Simulation summary

At the optB88-vdW on rev-vdW-DF2 geometries level, an ordered monolayer of the carboxylic acid C19H38O2 (R-COOH → RCOO* + ½ H2, R = octadecyl) on unmodified tantalum (110) (remark: not checked against measurements; a small difference, which magnifies errors; at one density or more, a carboxylate has bent over, and binds through its carbon too) shows a ΔE per added molecule (3.72 → 4.35 molecules/nm², ΔE < 0 favorable) of -3.7 eV and a ΔE per added molecule (4.35 → 5.21 molecules/nm², ΔE < 0 favorable) of -4.7 eV.

At the rev-vdW-DF2 level, an ordered monolayer of the carboxylic acid C12H24O2 (R-COOH → RCOO* + ½ H2, R = undecyl) on unmodified nickel (111) (remark: not checked against measurements; a small difference, which magnifies errors) shows a ΔE per added molecule (3.85 → 4.81 molecules/nm², ΔE < 0 favorable) of -1.8 eV and a ΔE per added molecule (4.81 → 5.50 molecules/nm², ΔE < 0 favorable) of -1.2 eV.